DFT results

formula; symmetry; experiment; method; result
Au3CaGe; P4/nmm, no. 129; -; r²SCAN; "width of the energy window where the principal components of Re ε differ in sign 0.00 eV; C*ab 9; L* colour parameter 83; a* value 1; CIE 1976 colour parameter b* 9; smallest principal plasma frequency ħω_p 4.59 eV"
PbAu8Si; P-42m, no. 111; -; r²SCAN; theoretical energy band gap 0.00 eV
Hg3O8N2; R-3m, no. 166; -; HSE06; theoretical energy band gap 2.65 eV
niobium diboride (NbB2); I41/amd, no. 141; "NbB2 (P6/mmm): cohesive energy 480.3 kcal/mol (derived from the formation enthalpy); NbB2 (hexagonal, P6/mmm): density 6.97 g/cm³"; r²SCAN; "D_calc 6.88 g/cm³; E_coh 7.01 eV atom⁻¹; electronic density of states at the Fermi level N(EF) 0.335 per eV per atom"